Q: What does r²SCAN give for the perfect fcc lattice of copper (pulled normal to (321) at 0 K with the lateral lattice held and no shear, in its smallest cell, which allows no slip)?
A: The average of the two in-plane normal stresses at the normal-stress maximum, tension positive is 14.5 GPa.